Calculated properties

r2SCAN+rVV10 gives CaPdSn [P4/nmm, #129] a theoretical VBM–CBM gap of 0.00 eV. DFT (LDA) gives ordered Al$_{2}$Se$_{1.5}$S$_{1.5}$ [Cm, #8] (remark: doubtful) a CBM effective mass of 0.40 m_e. DFT (LDA) gives SnHfO3 [R3m] (remark: doubtful: it includes the strain energy of another functional's geometry) a formation energy from the elements of -2.90 eV atom⁻¹. DFT-HSE06 gives SrAgO$_{2}$ [C2/m, #12] a volume of 15.5 Å^3/atom. DFT-r2SCAN gives Au$_{4}$Cu [I4/mmm, #139] a theoretical VBM–CBM gap of 0.00 eV. PET-MAD-S 1.6 (machine-learned potential) predicts that NaAgF$_{2}$ [P6$_{3}$/mmc, #194] (remark: without LO-TO splitting) has a top zone-centre optical mode of 382 cm⁻¹. HSE06+BSE predicts that CsCuC$_{2}$ [P4$_{2}$/mmc, #131] has an electron–hole binding energy of the lowest direct excitonic state of 0.711 eV. MACE-MPA-0 (machine-learned potential) predicts that AuRhS$_{2}$ [R$\bar{3}$m, #166] (remark: without LO-TO splitting) has a top zone-centre optical mode of 393 cm⁻¹. DFT-HSE06 gives Ba2Ca8ZnCd [I4/mmm] a volume of 41.4 Å^3/atom. DFT (LDA) predicts that CeAu2Mg [Fm-3m] (remark: doubtful) has a mean Fermi velocity ⟨v$_{F}$⟩ of 1.851 10⁵ m/s. WC predicts that Rh$_{2}$IrSb [I4/mmm, #139] (same cell size and shape as Rh$_{2}$CoSb) has a theoretical VBM–CBM gap of 0.00 eV. SevenNet-l3i5 (machine-learned potential) predicts that TiV$_{4}$W [F$\bar{4}$3m, #216] has a longitudinal acoustic velocity (polycrystalline average) of 5.450 km/s, an isotropic aggregate V$_{S}$ of 2.340 km/s and a θ$_{D}$^el of 321.5 K.